Simulation summary

DFT (PBEsol) run on (110) LaYAgAl surface (F4̄3m), thickness t = 10.4 Å finished: vacuum work function = 3.10 eV
DFT (PBEsol) run on Y3Sc2 (R-3m), (11-20) surface, 6.8 Å film finished: vacuum work function = 3.08 eV
DFT (PBEsol) run on (110) PdNi₃ surface (P4/mmm), thickness t = 3.6 Å finished: vacuum work function = 5.16 eV
PBEsol+SOC run on (100) CoPdNi₂ surface (I4̄m2), thickness t = 3.6 Å finished: vacuum work function = 5.01 eV
DFT (PBEsol) run on Hf₅RuRh₄, thin film exposing the (110) face, ≈9 Å thick, Rh → Ni substitution at the outermost Rh sites finished: vacuum work function = 3.90 eV
DFT-LDA run on (101̄0) BaRh₂In surface (R3̄m), thickness t = 6.7 Å finished: vacuum work function = 3.13 eV
r2SCAN meta-GGA run on Ag₅Al₃, thin film exposing the (100) face, ~9 Å thick ({103} of the parent tetragonal lattice), outermost Ag replaced by Cu finished: vacuum work function = 4.41 eV
r2SCAN+SOC run on (110) LaYRuCu surface (F4̄3m), thickness t = 7.3 Å finished: vacuum work function = 3.17 eV
DFT (PBEsol) run on (010) Pt₂NiCuAl₆ surface (Cm), thickness t = 8.3 Å finished: vacuum work function = 4.74 eV
DFT (PBEsol) run on V3Al (Fm-3m), (110) surface, 8.5 Å film finished: vacuum work function = 4.71 eV
DFT (PBEsol) run on (110) TaW₂Mo surface (F4̄3m), thickness t = 4.5 Å finished: vacuum work function = 4.57 eV
BEEF-vdW run on (101̄0) Mg₃Ru₂PtSn₃ surface (P6̄2m), thickness t = 19.4 Å finished: vacuum work function = 4.31 eV